Simulation summary

We ran r²SCAN+U, by a search for non-collinear orders on Fe<sub>3</sub>Mg<sub>8</sub>Cu<sub>9</sub>Sb<sub>4</sub>O<sub>27</sub> [P-62m, no. 189] and found that its M<sub>tot</sub> (noncollinear) is 0.00 μB per formula unit.

We ran r²SCAN+U, by a search for non-collinear orders on W<sub>2</sub>ZnO<sub>6</sub> [Pmn2<sub>1</sub>, no. 31] and found that its M<sub>tot</sub> (noncollinear) is 0.00 μB per formula unit.

When In2GaVO6 [P-6m2] is calculated with r²SCAN, by a search for non-collinear orders, the M<sub>tot</sub> (noncollinear) is 2.00 μB per formula unit.

We ran r²SCAN+U, by a search for non-collinear orders on FeSbO<sub>4</sub> [I4<sub>1</sub>md, no. 109] and found that its M<sub>tot</sub> (noncollinear) is 0.00 μB per formula unit.

We ran r²SCAN+U, by a search for non-collinear orders on OsCuO<sub>3</sub> [I4<sub>1</sub>22, no. 98] and found that its M<sub>tot</sub> (noncollinear) is 0.00 μB per formula unit.

When MnF6 [P-1] is calculated with r²SCAN+U+rVV10, by a search for non-collinear orders, the M<sub>tot</sub> (noncollinear) is 1.00 μB per formula unit.

We ran r²SCAN+U, by a search for non-collinear orders on MnZnO<sub>2</sub> [I-42m, no. 121] and found that its M<sub>tot</sub> (noncollinear) is 0.65 μB per formula unit.

When Fe2O3 [Pna21] is calculated with r²SCAN+U, by a search for non-collinear orders, the M<sub>tot</sub> (noncollinear) is 0.53 μB per formula unit.